Calculations on a surface Hf atom (bonded to 6 O, and to N of the adsorbate; 3.8 Å below the adsorbate-free surface's top heavy atom) beside intact adsorbed benzotriazole on amorphous HfO2 with 6.7 OH groups/nm² (coverage = 0.84/nm2) with r2SCAN ΔSCF on r2SCAN+rVV10 geometries (remark: its lab check passed, but had no case like this; one small patch, and a learned potential made the glass; its calibration, in a metal, may not carry over; less sure for a transition metal in a compound) yield a Hf 4f7/2 core ionization energy (relative to the vacuum level of the surface with no adsorbate, calibrated using one experimental peak) of 20.27 eV.